Computed values

* wurtzite AlN (P63mc), Hg on Al's site, charge 0, spin 1/2, about C3v symmetry, nucleus: Hg with 4 N at 2.16 to 2.27 Å, part of the defect, 2.27 Å from the atom with the most spin: DD-PBE0 on HSE06 geometries (remark: the isotropic part lacks core polarization) isotropic ¹⁹⁹Hg hyperfine coupling a -1295 MHz, anisotropic ¹⁹⁹Hg hyperfine constant b (A∥ = a + 2b) 132 MHz